| Formula | Space group | Case | Functional | Remark | Defect formation energy [eV] |
|---|---|---|---|---|---|
| ICl | Cm | neutral I vacancy (next to 1 Cl and 1 I), 32-atom cell, I-rich | r²SCAN+D4 | doubtful: it includes the strain energy of another functional's geometry | 1.08 |